compound; space group; method; remark; result
VMnF6; R-3, rhombohedral; r2SCAN+rVV10; doubtful: the run may have ended in a false, metastable or unconverged electronic or spin state; "electronic density of states near the Fermi level (within about 0.2 eV) 0.497 states/eV per atom; degree of spin polarisation around E_F 100 %"
IrLiCs2Br6; P-3m1, trigonal; PBEsol; -; average electron effective mass 1.08 m_0